DFT results

According to DFT-HSE06, Ba2CaMoO6 (barium calcium molybdenum oxide) [C2/m] has a theoretical band gap of 3.58 eV.